Calculated properties

At the HSE12 level, SrBe2N2 (I4/mcm, no. 140) shows a calculated band gap of 3.44 eV.
According to HSE06, a (1 0 0) slab of W2IrRh (I4/mmm, no. 139) (5.8 Å thick film) has a calculated band gap of 0.00 eV.
At the HISS level, a (10-10) slab of Au3CuIn2Sn6 (P-3m1, no. 164) (11.4 Å thick film) shows a calculated band gap of 0.00 eV.
According to HISS, a (1 0 1) slab of Zr4AlAs (P4/mcc, no. 124) (6.3 Å thick film) has a calculated band gap of 0.00 eV.
According to MVS, a (11-20) slab of CaPtAs (P-6m2, no. 187) (8.4 Å thick film) has a calculated band gap of 0.00 eV. When bulk CaPtAs (I41md) is measured, the band gap is 0 eV (a metal, no gap).
At the HSE12s level, the (11-20) surface of Pd2NiAu (R-3m) (8.3 Å film) shows a calculated band gap of 0.00 eV.
According to MS-PBEl, a (1 1 0) slab of Ti8AlSb2 (C2/m, no. 12) (11.8 Å thick film) has a calculated band gap of 0.00 eV.
At the HSE06 level, a (0 1 0) slab of Ta2W4Mo (Cm, no. 8) (11.2 Å thick film) shows a calculated band gap of 0.00 eV.
According to HSEsol, a (0 1 0) slab of Y4N2Te3 (C2/m, no. 12) (6.1 Å thick film) has a calculated band gap of 1.23 eV.
At the LDA level, a (1 0 0) slab of HfZrN2O (I4mm, no. 107) (4.0 Å thick film) shows a calculated band gap of 3.03 eV.
At the HSE06 level, MgCuAs (P3m1, no. 156) shows a calculated band gap of 0.00 eV.
According to HSEsol, Al2PN (P4/mmm, no. 123) has a calculated band gap of 0.00 eV.
At the HSE06 level, the (11-20) surface of HfZr2SiC4 (P3m1) (6.9 Å film) shows a calculated band gap of 1.15 eV.
At the HSE06 level, a (1 0 0) slab of Mg2CdZn2Se5 (Imm2, no. 44) (4.1 Å thick film) shows a calculated band gap of 3.50 eV.
At the r2SCAN-L level, Sb2SSeTe (P21/m) shows a calculated band gap of 0.34 eV.
At the HSE06 level, the (110) surface of LiAlO2 (I41/amd) (6.9 Å film) shows a calculated band gap of 4.92 eV.